Calculated properties

Q: What does r2SCAN ΔSCF on r2SCAN+rVV10 geometries give for a surface O atom (bonded to 2 Si, and to Hf of the adsorbate; 0.5 Å below the adsorbate-free surface's top heavy atom) beside intact adsorbed HfCp(NMe2)3 on SiO2 (amorphous, 4.1 surface F per nm²) (coverage 0.69 per nm²) (remark: its lab check passed, but had no case like this; one small patch, and a learned potential made the glass; the surface is metastable, as it has a lower form)?
A: The BE(O 1s) relative to E_vac of the surface prior to adsorption (single-line experimental calibration) is 538.06 eV, the ΔBE(O 1s) vs. the substrate peak is -0.74 eV, the initial-state term of ΔE_B(O 1s) relative to the substrate line is -0.21 eV and the core-hole screening contribution to the O 1s BE shift relative to the substrate signal is -0.53 eV.